We ran r²SCAN on LuPdGa2 in Cmcm and found that its hyperbolic spectral bandwidth Δ(ħω) is 0.00 eV and its average imaginary part of the interband relative permittivity (800–2500 nm) is 28.
We ran r²SCAN on Ga2La4Ge5 in P2/m, #10 and found that its hyperbolic spectral bandwidth Δ(ħω) is 0.00 eV and its average imaginary part of the interband relative permittivity (800–2500 nm) is 31.
We ran r²SCAN on Sr5In5Sn in P-6m2 and found that its hyperbolic spectral bandwidth Δ(ħω) is 0.00 eV and its average imaginary part of the interband relative permittivity (800–2500 nm) is 31.
We ran r²SCAN on AgRu2Y6 in Immm, #71 and found that its hyperbolic spectral bandwidth Δ(ħω) is 0.00 eV and its average imaginary part of the interband relative permittivity (800–2500 nm) is 40.
When Ba6ON2F3 in C2/m, #12 is calculated with r²SCAN, the hyperbolic spectral bandwidth Δ(ħω) is 0.00 eV and the average imaginary part of the interband relative permittivity (800–2500 nm) is 0.09.
When Zn6Sr5 in Cmmm, #65 is calculated with r²SCAN, the hyperbolic spectral bandwidth Δ(ħω) is 0.00 eV and the average imaginary part of the interband relative permittivity (800–2500 nm) is 31.
We ran r²SCAN on In4Pd3RhBa2 in P-4m2, #115 and found that its hyperbolic spectral bandwidth Δ(ħω) is 0.00 eV and its average imaginary part of the interband relative permittivity (800–2500 nm) is 39.
When Ag2RuLa3 in Immm, #71 is calculated with r²SCAN, the hyperbolic spectral bandwidth Δ(ħω) is 0.00 eV and the average imaginary part of the interband relative permittivity (800–2500 nm) is 30.
We ran r²SCAN on ZnMg2 in Pnma, #62 and found that its hyperbolic spectral bandwidth Δ(ħω) is 0.00 eV and its average imaginary part of the interband relative permittivity (800–2500 nm) is 69.
We ran r²SCAN on ErZnGa in P63mc and found that its hyperbolic spectral bandwidth Δ(ħω) is 0.09 eV and its average imaginary part of the interband relative permittivity (800–2500 nm) is 20.
When Zn2Pd2Ca3P4 in P-3m1, #164 is calculated with r²SCAN, the hyperbolic spectral bandwidth Δ(ħω) is 0.47 eV and the average imaginary part of the interband relative permittivity (800–2500 nm) is 5.1.
When GaHf4C2Sb in P-6m2, #187 is calculated with r²SCAN, the hyperbolic spectral bandwidth Δ(ħω) is 0.00 eV and the average imaginary part of the interband relative permittivity (800–2500 nm) is 39.
We ran r²SCAN on Mg4Au5Sn in P4/mmm and found that its hyperbolic spectral bandwidth Δ(ħω) is 0.00 eV and its average imaginary part of the interband relative permittivity (800–2500 nm) is 62.
When AgPd6Nb in P4/mmm, #123 is calculated with r²SCAN, the hyperbolic spectral bandwidth Δ(ħω) is 0.00 eV and the average imaginary part of the interband relative permittivity (800–2500 nm) is 27.
We ran r²SCAN on Ga3Ru4Ge in Pmmm, #47 and found that its hyperbolic spectral bandwidth Δ(ħω) is 0.00 eV and its average imaginary part of the interband relative permittivity (800–2500 nm) is 8.5.
We ran r²SCAN on InPd2Tb2 in P4/mbm, #127 and found that its hyperbolic spectral bandwidth Δ(ħω) is 0.00 eV and its average imaginary part of the interband relative permittivity (800–2500 nm) is 42.
When Ga3In4PdBa2 in P-4m2, #115 is calculated with r²SCAN, the hyperbolic spectral bandwidth Δ(ħω) is 0.00 eV and the average imaginary part of the interband relative permittivity (800–2500 nm) is 34.
When Zn4AuPd3La2 in P-4m2, #115 is calculated with r²SCAN, the hyperbolic spectral bandwidth Δ(ħω) is 0.00 eV and the average imaginary part of the interband relative permittivity (800–2500 nm) is 38.
We ran r²SCAN on InLa in Cmcm, #63 and found that its hyperbolic spectral bandwidth Δ(ħω) is 0.00 eV and its average imaginary part of the interband relative permittivity (800–2500 nm) is 42.
We ran r²SCAN on YMg3Ir in P21/m and found that its hyperbolic spectral bandwidth Δ(ħω) is 0.00 eV and its average imaginary part of the interband relative permittivity (800–2500 nm) is 43.
When RuNb11 in Immm, #71 is calculated with r²SCAN, the hyperbolic spectral bandwidth Δ(ħω) is 0.00 eV and the average imaginary part of the interband relative permittivity (800–2500 nm) is 38.
We ran r²SCAN on ordered Sr0.25Ca0.75Zn2 in P3m1, #156 and found that its hyperbolic spectral bandwidth Δ(ħω) is 0.00 eV and its average imaginary part of the interband relative permittivity (800–2500 nm) is 40.
When La2Zn3In2 in C2/m is calculated with r²SCAN, the hyperbolic spectral bandwidth Δ(ħω) is 0.00 eV and the average imaginary part of the interband relative permittivity (800–2500 nm) is 34.
When Zr4TiRh5 in P4/mmm is calculated with r²SCAN, the hyperbolic spectral bandwidth Δ(ħω) is 0.00 eV and the average imaginary part of the interband relative permittivity (800–2500 nm) is 31.
When Mo3VTi2 in Cmmm, #65 is calculated with r²SCAN, the hyperbolic spectral bandwidth Δ(ħω) is 0.00 eV and the average imaginary part of the interband relative permittivity (800–2500 nm) is 36.
When PdMg2Sr2 in C2/c, #15 is calculated with r²SCAN, the hyperbolic spectral bandwidth Δ(ħω) is 0.00 eV and the average imaginary part of the interband relative permittivity (800–2500 nm) is 38.
When SnAu4BaSb2 in P4/mmm, #123 is calculated with r²SCAN+rVV10, the hyperbolic spectral bandwidth Δ(ħω) is 0.00 eV and the average imaginary part of the interband relative permittivity (800–2500 nm) is 29.
When CuAu4Zn2Ge in R-3m is calculated with r²SCAN, the hyperbolic spectral bandwidth Δ(ħω) is 0.00 eV and the average imaginary part of the interband relative permittivity (800–2500 nm) is 42.
When MgPt in P4/mmm is calculated with r²SCAN, the hyperbolic spectral bandwidth Δ(ħω) is 0.00 eV and the average imaginary part of the interband relative permittivity (800–2500 nm) is 16.
We ran r²SCAN+rVV10 on Sn2LaTe4 in Cmcm, #63 and found that its hyperbolic spectral bandwidth Δ(ħω) is 0.15 eV and its average imaginary part of the interband relative permittivity (800–2500 nm) is 4.9.
We ran r²SCAN+rVV10 on Bi2GaIn4 in Cmmm, #65 and found that its hyperbolic spectral bandwidth Δ(ħω) is 0.00 eV and its average imaginary part of the interband relative permittivity (800–2500 nm) is 59.
When MoMgSc in P4/nmm, #129 is calculated with r²SCAN, the hyperbolic spectral bandwidth Δ(ħω) is 0.00 eV and the average imaginary part of the interband relative permittivity (800–2500 nm) is 48.